Y2MnS4 (space group Cmc21) by r2SCAN+rVV10 → calculated E_g 1.2 eV